Simulation summary

DFT-PBE predicts that Pb2TiSnO6 [No. 123] has a volume of 13.2 Å³ per atom.

DFT-r2SCAN predicts that Pt2CuAl2 [P3m1] has a volume of 15.7 Å³ per atom.

MACE-MPA-0 (machine-learned potential) gives W3Re7 [No. 156] a lowest optical phonon at the zone centre (negative if imaginary) of -33.55 cm⁻¹.

DFT (LDA) predicts that Ti3C2Al [P63/mmc] has a volume of 12.1 Å³ per atom.

Stillinger-Weber (force field) predicts that CdZnSSe [Pmm2] (-0.8% uniaxial strain along [001]) (remark: without LO-TO splitting) has a highest zone-center phonon of 430 cm⁻¹.

SevenNet-0 (machine-learned potential) predicts that InAlO3 [No. 155] (uniaxial ε_[1-100] = +3%, ε⊥ = 0) has an energy relative to the unstrained cell of 8.685 meV/atom and a uniaxial stress, positive in tension of 8.277 GPa.

DFT-PBE gives Sc2YAl3O9 [Cmmm] (at 6 GPa) a lattice constant a of 5.152 Å, a lattice constant b of 15.52 Å, a lattice constant c of 3.643 Å, a density of 4.605 g/cm³, a mean distance to the nearest neighbour of 1.920 Å and a shortest distance from Al to its first shell of neighbours of 1.803 Å.

DFT-PBEsol gives rhombohedral CsGeI3 an electron effective mass of 0.13 electron masses.

DFT-PBE gives Hf3ZrO8 [No. 115] (remark: without LO-TO splitting) a highest zone-center phonon of 654 cm⁻¹.

mBJ predicts that Ga2PAs [No. 31] (biaxial ε∥ = -2%, (001) plane) has a calculated smallest direct gap of 2.188 eV. Experimentally, GaP0.5As0.5 (alloy, F-43m) has a smallest direct gap of 2.04 eV (polycrystal, 1e+17 carriers per cm³, 300 K, electroreflectance).

DFT (LDA) predicts that CdGe2Br6 [No. 164] has a lowest optical phonon at the zone centre (negative if imaginary) of 18.01 cm⁻¹.

AM05 gives CaCdSn [P-62m] a density of states within about 0.2 eV of the Fermi level of 0.135 states/eV per atom.

SevenNet-0+D3(BJ) (machine-learned potential) gives Al2AsPO8 [No. 16] (biaxial ε∥ = -0.8%, (100) plane) a volume of 14.2 Å³ per atom.

DFT-PBE predicts that HfZrO4 [P-4m2] (+1% uniaxial strain along [100]) has an energy relative to the unstrained cell of 0.725 meV/atom and a uniaxial stress, positive in tension of 2.102 GPa.

revPBE gives LiFeF3 [No. 198] a magnetic moment of 0.80 μB per atom.

SevenNet-l3i5 (machine-learned potential) gives Cu2SiO4 [No. 141] a bulk modulus of 84 GPa.